DFT-r2SCAN predicts that an extra O atom in amorphous W2N (in one cell, at the most stable site, with nearby atoms W 1.99, W 2.05, W 2.25, N 2.27 Å away, without zero-point energy) (remark: not checked against measurements; a cell of the glass isn't fully settled; a learned potential made the glass) has an absorption energy per atom at the most stable site relative to triplet-state O2 gas of -2.67 eV.

scalar-relativistic Hartree-Fock predicts that the In + Lu system (two neutral atoms in free space) (lowest electronic state found, relative to the separate atoms) (remark: not checked against measurements) has an interaction energy at a separation of 0.9 Å of 413.4 eV, an interaction energy at a separation of 1 Å of 260.3 eV, an interaction energy at a separation of 1.1 Å of 169.4 eV, an interaction energy at a separation of 1.2 Å of 112.8 eV, an interaction energy at a separation of 1.3 Å of 76.24 eV and an interaction energy at a separation of 1.4 Å of 52.17 eV.

r²SCAN-D4//rev-vdW-DF2 gives solid Ta(C5Me5)(CH2tBu)2(NtBu) (CH2tBu has SMILES CC(C)(C)[CH2-]) (molecular crystal, space group P21/c, 4 formula units per primitive cell) (remark: the same calculation in rev-vdW-DF2 missed its lab check on differences between like compounds) a static sublimation energy without vibrational contributions of 117.6 kJ mol⁻¹, a Δ_subH at 298 K (approximated by static Δ_subE − 2RT) of 112.6 kJ mol⁻¹ and a change in D4 dispersion energy on sublimation (static, gas minus crystal) of 85.0 kJ mol⁻¹.

transition-state theory on r²SCAN+rVV10 (no better than guessing on published processes) gives the initial uptake of MoO2Cl2 with no inhibitor on bare Pt(111) vs. a-HfO2 (6.7 OH/nm²) (precursor at 10 Pa) (remark: this method missed its lab check on sticking probabilities; first steps on ideal surfaces, not a film's selectivity; one patch of a glass that a learned potential made; this approach missed its lab check on selectivity; uptake on Pt(111) is rough) a log10(R_Pt(111)/R_HfO2) for uptake at 250 °C of -0.2.

r²SCAN+rVV10 gives adsorbed SiCl4 on clean GaAs(110) (coverage 0.74 per nm², intact) (remark: at best metastable, as a reacted form is lower in r2SCAN+rVV10) a slab deformation energy of 0.01 eV, an adsorbate preparation energy of 0.01 eV, a ΔE_int of the deformed adsorbate and slab of -0.49 eV, a nonlocal correlation contribution to the adsorption energy (dispersion) of -0.32 eV, a change in zero-point vibrational energy on adsorption of 0.01 eV and a harmonic wavenumber of the highest-frequency adsorbate mode of 619 cm-1.

PBEsol with spin–orbit coupling + Boltzmann transport predicts that CsCl-type IrAl(110) with one adsorbed N atom per cell (101 Å² surface cell) (remark: the same calculation in r2SCAN missed its lab check on pure metals; a wider cell would probably scatter more) has a degree of diffuse electron scattering, 1 - p (0 when purely specular) of 0.315, a direction-averaged (ρ − ρ_bulk)·d per surface of a thick film of 13.68 μΩ cm nm, a surface-scattering contribution to the resistivity–thickness product per surface, thick-film limit, current along [001] of 8.82 μΩ cm nm, a surface-scattering contribution to the resistivity–thickness product per surface, thick-film limit, current along [1-10] of 18.39 μΩ cm nm, a diffuse scattering cross-section per defect, σ_diff of 12.3 Å² and a Δ(ρd) at 1 defect/nm², relative to the clean surface of 5.34 μΩ cm nm.

DFT (LDA) predicts that a WS2/MoS2/WS2 trilayer with AbA BcB CaC stacking (bottom to top) (sites lettered from the bottom, anions in capitals, strained to a common lattice) (remark: not checked against measurements) has an out-of-plane distance between the interfacial atomic planes of layers 1 and 2 from the bottom of 2.910 Å and an out-of-plane distance between the interfacial atomic planes of layers 2 and 3 from the bottom of 2.919 Å.

scalar-relativistic PBE0 gives an isolated pair of neutral Mo and Cd atoms (lowest electronic state found, classical scattering by the repulsive part of the potential, by centre-of-mass energy) (remark: not checked against measurements) a σm at 100 eV of 5.12 Å², a σm at 300 eV of 3.20 Å², a σm at 1000 eV of 1.83 Å² and a σm at 3000 eV of 0.994 Å².

RPBE gives the jump of one solute Cr atom into a neighboring Rh vacancy in Rh in Fm-3m (2.69 Å jump with fractional vector 0, 0.5, 0.5) (remark: not checked against measurements) a migration barrier of 1.25 eV.

r²SCAN on HSE06 geometries gives the complex formed by a Zn substitutional and a lattice vacancy (Zn_{Si}–Vac_{Si}) in diamond cubic Si (charge -1, spin 1/2, about Cs symmetry, nucleus: Zn with 6 Si at 2.72 to 2.78 Å, part of the defect, 2.78 Å from the atom with the most spin) (remark: the isotropic part lacks core polarization) a ⁶⁷Zn isotropic hyperfine interaction A_iso of -44.6 MHz and a b(⁶⁷Zn) (hyperfine convention A∥ = a + 2b) of 1.81 MHz.

transition-state theory on rev-vdW-DF2//r²SCAN+rVV10 gives the reaction O-Hf(C5H5)(OH)2* + H2O → O-Hf(OH)3* + CpH (co-reactant's ligand exchange; following O-H* + HfCp(NMe2)3 → O-Hf(C5H5)(NMe2)2* + HNMe2 and then O-Hf(C5H5)(NMe2)2* + H2O → O-Hf(C5H5)(NMe2)(OH)* + HNMe2 and then O-Hf(C5H5)(NMe2)(OH)* + H2O → O-Hf(C5H5)(OH)2* + HNMe2; the grafted Hf is bonded to one O of the surface) on α-cristobalite SiO2(101) with 4.9 single silanols per nm² (1.63 nm² cell) (remark: r2SCAN+rVV10 missed its lab check on barriers; a higher saddle may lie on the way) a log10[k(300 °C)/s⁻¹], starting from the adsorbed state of 3.3 and a log10[k(400 °C)/s⁻¹], starting from the adsorbed state of 4.8.

DFT-HSE06 predicts that interstitial O near the interface of amorphous Al2O3 on amorphous InGaZn4O7 (2.3 Å into the amorphous Al2O3 from interface 2, bonded to 3 Al at charge 0, bonded to 3 Al at charge -2) (remark: one site in one model; the defect moves or rebonds away from this site) has a total spin moment in charge state -2 of 0.00 μB, a minimum bond length at the O atom (O–Al bond), charge state -2 of 1.729 Å and an IAO-based partial atomic charge on O at total charge -2 of -0.91 e.

r²SCAN-D4//ωB97X-D3(BJ) gives the gas-phase ion-pair formation e⁻ + GeMe3(OAc) → GeMe2(OAc)⁺ + CH3⁻ + e⁻ (remark: not checked against measurements) an Eth (thermochemical, 0 K) of 9.05 eV.

LAK predicts that ordered PtCd0.5Zn0.5 in P4/mmm (r2SCAN structure) has a vF (Fermi-surface average) of 12.4 ×10⁵ m/s.

B3LYP-D4/C-PCM predicts that the third transition state for In–Sb bond cleavage in InCl2(H2O)-SbH2 (InSb cluster model) by HCl in water (3 further explicit waters, etchant at 1 mol/L, its parts already together, a path on which the metal first binds the new group; at this point: In-Sb breaks) has a d(In–Sb) for the bond to the leaving group of 3.949 Å and an imaginary frequency (absolute value) of 32 cm-1.

scalar-relativistic Hartree-Fock predicts that the F + Ca system (two neutral atoms in free space) (lowest electronic state found, relative to the separate atoms) (remark: not checked against measurements) has an interaction energy at a separation of 0.9 Å of 52.43 eV, an interaction energy at a separation of 1 Å of 33.22 eV, an interaction energy at a separation of 1.1 Å of 21.24 eV, an interaction energy at a separation of 1.2 Å of 13.01 eV, an interaction energy at a separation of 1.3 Å of 7.046 eV and an interaction energy at a separation of 1.4 Å of 2.772 eV.